rhombohedral InGa3AlSb5 in R3m, #160 by GGA-PBE => enthalpy of formation -0.14 eV atom⁻¹
tetragonal Ca2TeSe in P4/nmm, #129 by PBE+D3(BJ) => enthalpy of formation -1.91 eV atom⁻¹
LiBC in P63/mmc by PBEsol+D3(BJ) (remark: doubtful: it includes the strain energy of another functional's geometry) => enthalpy of formation -0.43 eV atom⁻¹
PbSi3Ge4 in Amm2 by GGA-PBE => enthalpy of formation 0.16 eV atom⁻¹
trigonal CuInSn2 in P-3m1, #164 by rev-vdW-DF2 (remark: doubtful: it includes the strain energy of another functional's geometry) => enthalpy of formation 0.02 eV atom⁻¹
tetragonal Pb2TiSnO6 in P4mm, #99 by revPBE (remark: doubtful: it includes the strain energy of another functional's geometry) => enthalpy of formation -1.64 eV atom⁻¹
orthorhombic aluminum orthoniobate in Pbcn, #60 by r2SCAN+D3(BJ)-ATM => enthalpy of formation -3.10 eV atom⁻¹
Tl2ZnSiS4 in C2/m by MACE-MPA-0 (machine-learned potential) => enthalpy of formation -0.42 eV atom⁻¹
monoclinic In2Al2PAs3 in Pm, #6 by PET-OMat-S (machine-learned potential) => enthalpy of formation -0.36 eV atom⁻¹
trigonal TaNbC in P3m1, #156 by PET-OMAD-S (machine-learned potential) => enthalpy of formation -0.60 eV atom⁻¹
PrMnPb in Pnma by GGA-PBE => enthalpy of formation -0.14 eV atom⁻¹
orthorhombic MnRuPd2 in Pmmm, #47 by PET-OMat-S (machine-learned potential) (remark: not the ground state) => enthalpy of formation 0.07 eV atom⁻¹